We ran r2SCAN-D4/SMD//B3LYP-D4 on the reaction of H3O⁺(aq) with the low-k SiOCH model cluster Si(OH)3-CH3 that hydrolyzes the Si–C bond (no further explicit waters, etchant at 1 mol/L, direct path with no adduct) (remark: this method missed its lab check; a structure keeps a stray imaginary mode; with so few waters the barrier may be far off) and found that its Gibbs energy of activation at 25 °C taken as the largest increase from the reactants or any preceding minimum is 118.5 kJ/mol and its log10 of the per-bond transition state theory rate in s⁻¹ at 25 °C in 1 M etchant is -8.0.